Crystal; Symmetry; System; Functional; Remark; Result
amorphous In-Ga-Zn oxide (In:Ga:Zn = 10:1:1); -; "In atom (bonded to 6 O; 3.80 Å from the defect) at an O vacancy holding one H (charge +1; as H on metal; the missing O was bonded to 4 In; nearest metals In at 2.1 Å, In at 2.1 Å, In at 2.5 Å, In at 2.9 Å and Zn at 3.7 Å)"; HSE06 on r2SCAN geometries; "such values missed their lab check, which had only other elements; a learned potential made the glass"; ¹¹⁵In NQCC (C_Q) 251 MHz
w-aluminum nitride; -; N vacancy defect next to Zr at the Al position (VN–ZrAl), charge -1, spin 1/2, about Cs symmetry, nucleus: N with 4 Al at 1.85 to 1.94 Å, 3.71 Å from the atom with the most spin, mean of 2 alike; r2SCAN on HSE06 geometries; in a test radical the isotropic part was over 25% off the all-electron value; "¹⁴N Fermi contact hyperfine constant 2.06 MHz; ¹⁴N anisotropic hyperfine constant b (A∥ = a + 2b) 0.60 MHz"
bare Co(0001); -; "surface Co atom (bonded to 9 Co, and to Ta of the adsorbate; 0.1 Å below the adsorbate-free surface's top heavy atom) beside intact adsorbed TaCl5, coverage 1.19 per nm²"; PBEsol ΔSCF on r2SCAN+rVV10 geometries; "its lab check passed, but had no case like this; its calibration, in a metal, may not carry over; about the mean of a spin-split line"; E_B(Co 2p3/2) (E_F = 0, calibrated to one experimental line) 778.34 eV
reaction NiCl2* + H* → NiCl* + HCl* on Ni-terminated δ-Ni2Si(100) (axes b < a < c) precovered with 11.5 H per nm²; -; 1.05 nm² cell; r2SCAN+rVV10//rev-vdW-DF2; "this method puts whole depositions too far uphill; an adsorbed state may be short-lived"; reaction energy with each species adsorbed separately -0.12 eV
monoclinic HfO₂(1̄11) hydroxylated to 2.3 terminal OH/nm² and 2.3 bridging OH/nm²; -; reaction O-H* + GaMe3 → O-GaMe2* + CH4 (first ligand exchange), 1.31 nm² cell; HSE06-D3(BJ)//r2SCAN+rVV10; "not checked against measurements; other bonds change too"; "ΔE from infinitely separated reactants to infinitely separated products -1.21 eV; relative energy of the adsorbed product state before desorption (separated reactants = 0) -1.52 eV; energy change on desorption of the product molecule (adsorbed → gas) 0.31 eV"
amorphous In-Zn oxide (In:Zn = 2:1); -; random atom, defect-free; HSE06 ΔSCF on r2SCAN geometries; "not checked against measurements; a learned potential made the glass"; "O 1s core-level shift (CLS) averaged over the 10 sites with 3 In as bonded neighbours and referenced to the mean O binding energy in the defect-free film -0.13 eV; average O 1s binding energy of the 26 sites bonded to 3 In and 1 Zn minus the average for O in the defect-free film 0.01 eV; O 1s core-level shift (CLS) averaged over the 9 sites with 4 In as bonded neighbours and referenced to the mean O binding energy in the defect-free film 0.19 eV; average O 1s binding energy of the 4 sites bonded to 1 In and 3 Zn minus the average for O in the defect-free film 0.06 eV; mean Zn 2p binding energy of 16 sites minus that of all Zn atoms in the defect-free film -0.05 eV; Zn 2p BE shift vs. the defect-free film's Zn mean (lowest of 16 sites) -0.56 eV"
quartz (silica); P3₂21, No. 154; Hf at the Si position next to Ge at the Si position (HfSi–GeSi), charge -1, spin 1/2, about C1 symmetry, nucleus: Si with 4 O at 1.59 to 1.64 Å, 3.08 Å from the atom with the most spin; HSE06; "a lower, rearranged state exists; the isotropic part lacks core polarization"; "²⁹Si HFC A_xx (principal value of smallest magnitude) -15.8 MHz; middle principal silicon-29 HFC value by magnitude -16.2 MHz; largest-magnitude principal value of the ²⁹Si hyperfine tensor -22.6 MHz"
OH/H-terminated Si(100)-(2×1) (one of each per dimer, all OH on the same side of the dimer row); -; "Cl atom (bonded to Al; one of 2 alike) of intact adsorbed AlMeCl2, coverage 0.85 per nm²"; r2SCAN+rVV10; the surface is metastable, as it has a lower form; "Cl-Al bond distance 2.14 angstrom; height relative to the topmost heavy atom of the surface before adsorption 0.6 angstrom"
wurtzite ZnO(101̄0) face after fluorination to 11.9 F atoms per nm²; -; O atom (bonded to Ru, and to Zn of the surface) of intact adsorbed RuO4, coverage 0.75 per nm²; PBEsol ΔSCF on r2SCAN+rVV10 geometries; "its lab check passed, but had no case like this; the surface is metastable, as it has a lower form; less sure, as electrons probably drifted into a level that the hole pulls down"; "BE(O 1s) relative to E_vac of the surface prior to adsorption (single-line experimental calibration) 538.13 eV; ΔE_B(O 1s) relative to the substrate line 0.94 eV"
bare Ag(111); -; ordered monolayer of the phosphonic acid C18H39O3P (R-PO(OH)2 → RPO3* + H2, R = octadecyl), 3.47 molecules per nm², 1 per cell; rev-vdW-DF2; "this kind of calculation missed its lab check; such tilts were far too large"; tail-group tilt (from surface normal) 50 °
gas-phase dissociative ionization e⁻ + Hf(OMe)4(SMe2) → Hf(OMe)3(SMe2) + OCH3⁺ (rearranged) + 2 e⁻; -; -; r2SCAN-D4//ωB97X-D3(BJ); not checked against measurements; thermodynamic threshold energy at 0 K 12.30 eV
*SiCl₂ → *SiCl + *Cl on Mo₅Si₃(110) (Si-terminated); -; -; harmonic transition-state theory on RPBE//rev-vdW-DF2; -; "log10 of the forward rate constant in s⁻¹ at 200 °C 3.2; log10 of the forward rate constant in s⁻¹ at 300 °C 4.8; log10 of the forward rate constant in s⁻¹ at 400 °C 6.0; log10(k_rev/s⁻¹) at 300 °C, per site at unit coverages 3.1; common logarithm of the reaction probability per molecule striking the surface from the gas at 300 °C 0.0"